crystal & symmetry & system & method & remark & result \\
\hline
dissociation of adsorbed RuOF into adsorbed RuF and O on Ru(0001) & - & - & rev-vdW-DF2 & - & breaking Ru-O bond distance at the TS 2.31 angstrom; ν$_{imag}$ of the transition state (magnitude, slab frozen) 226 1/cm; q$_{Bader}$(ads) at the TS -0.79 e; ΔZPE‡ (forward) -0.02 eV \\
gas-phase ion-pair formation e⁻ + CoCp(OH2) → Co(OH2)⁺ + Cp⁻ + e⁻ & - & - & r2SCAN-D4//ωB97X-D3(BJ) & not checked against measurements & 0 K thermochemical threshold energy 8.19 eV \\
Ga-Zn-O in the amorphous phase (Ga:Zn at. ratio 5:1) & - & Ga atom (bonded to 4 O; 3.07 Å from the defect) at interstitial H (charge -1; as H on metal; nearest metals Ga at 1.7 Å, Ga at 2.0 Å, Ga at 2.5 Å, Zn at 2.9 Å and Ga at 3.1 Å) & LAK on r2SCAN geometries & such values missed their lab check; a learned potential made the glass; usually not the lowest form at this charge & ⁷¹Ga NMR quadrupolar coupling parameter C_Q 26.8 MHz \\
single W adatom on Mo(110) with Sn in a quarter of its top layer & - & - & RPBE & not checked against measurements; the added element's arrangement is assumed & ΔE$_{hop}$, easy direction 1.943 eV; E$_{a}$ for exchange with a surface atom 1.895 eV \\
an extra O atom in amorphous Ru37Ta37N26 & - & mean over cells, most stable site half filled in equilibrium with ideal triplet O2 gas & r2SCAN & not checked against measurements; a learned potential made the glass & decimal logarithm of the gas-phase pressure in bar at 25 °C -105.8; decimal logarithm of the gas-phase pressure in bar at 100 °C -82.6; decimal logarithm of the gas-phase pressure in bar at 400 °C -41.6 \\
silicon dangling bond back-bonded to three carbon atoms near the interface of SiO$_{2}$ with the (11$\bar{2}$0) face of 4H-SiC & - & 0.8 Å into the 4H-SiC from interface 2, total charge +1, reaction: Si-H + H in a bond of the channel → bare Si + H2 & HISS + transition-state theory with a kT/h prefactor & one path at one site in one model; an end point may not be fully relaxed; a higher saddle may be missing; more than one step, with one saddle converged; the same calculation in HSE06 missed its lab check & log10 of the ZPE-corrected reverse rate constant in s⁻¹ at 125 °C -2.3; log10 of the ZPE-corrected reverse rate constant in s⁻¹ at 400 °C 4.2 \\
Ge,Ti-codoped polar orthorhombic Hf$_{0.5}$Zr$_{0.5}$O$_{2}$ (Pca2₁) with 6.25% Ge and 6.25% Ti on the cation sites & - & fully relaxed, one Hf$_{14}$Zr$_{14}$Ge$_{2}$Ti$_{2}$O$_{64}$ special quasirandom structure (SQS), single-domain, x_1 along the long axis and x_3 along P, with P referenced to fluorite & r2SCAN & not checked against measurements & elastic modulus C11 178 GPa; elastic modulus C22 358 GPa; elastic modulus C33 348 GPa; elastic modulus C23 110 GPa; elastic modulus C13 23 GPa; elastic modulus C12 71 GPa \\
Pd_3 cluster on the bare (0001) surface of θ-TaN with Ta as the outermost layer & - & most stable isomer lying flat on the surface & PBEsol & - & closest Pd···Pd contact within the cluster 2.90 angstrom; shortest interatomic distance to Ta in the surface 2.57 angstrom; cluster net charge from Bader analysis -1.99 e; net spin magnetisation of the cluster by Hirshfeld partitioning 0.0 μB; adhesion energy relative to the free cluster frozen in its supported geometry (positive = bound) 14.31 eV \\
amorphous InGaZnO$_{4}$ surface at a coverage of 6.9 OH per nm² & - & surface Ga atom (bonded to 3 O, and to O of the adsorbate; 1.2 Å below the adsorbate-free surface's top heavy atom) beside intact adsorbed AlMe2(OiPr), surface concentration Γ = 0.86 nm⁻² & r2SCAN on r2SCAN+rVV10 geometries & one small patch, and a learned potential made the glass; the surface is metastable, as it has a lower form; a bond of the surface opens & Q$_{Bader}$ of Ga (ground state) 1.91 e; Ga Bader charge (core-hole state, incl. hole charge) 2.30 e \\
bare Cu(111) & - & reaction Ru(EtCp)2 → C14H17Ru* + H* (by C-H scission; Ru(EtCp)2 = bis(ethylcyclopentadienyl)ruthenium) at a full inhibitor layer of trichloro(propyl)silane (bound by Si(nPr)Cl3 → SiC3H7Cl2* + Cl*; 2.0 per nm²), less one molecule per cell,, 1.48 nm² cell & rev-vdW-DF2//r2SCAN+rVV10 & not checked against measurements; an unconfirmed saddle; the inhibitors move aside, over an unknown barrier & transition-state energy relative to the separated reactants 0.30 eV; activation barrier relative to the adsorbed state 1.37 eV; shift of the transition-state energy by the inhibitor, inhibited less uninhibited surface, each at its best site -0.04 eV \\
monoclinic hafnium dioxide & No. 14 & Hf-site Ni, charge -2, spin 1, about C1 symmetry, nucleus: O with 1 Ni at 1.97 Å and 2 Hf at 1.97 to 2.06 Å, 1.97 Å from the atom with the most spin & HSE06 & - & ¹⁷O hyperfine coupling (A$_{xx}$ + A$_{yy}$ + A$_{zz}$)/3 -24.2 MHz; anisotropic ¹⁷O hyperfine coupling constant b (A∥ = a + 2b) -4.96 MHz; ¹⁷O nuclear quadrupole coupling e²Qq/h -1.06 MHz; η$_{EFG}$ 0.48; N↑ − N↓ in the atom's Voronoi cell 0.047 electrons; N$_{s}$↑ − N$_{s}$↓ in the atom's PAW sphere 0.006 electrons \\
Al(CH$_{3}$)Cl$_{2}$(a) → Al(CH$_{3}$)Cl(a) + Cl(a) on NiAl(110)-Al/Ni & - & - & rev-vdW-DF2 & this method missed its lab check & activation energy (E$_{a}$) relative to the adsorbed reactant state 0.37 eV; energy of the activated complex relative to the reactant in the gas phase -1.17 eV \\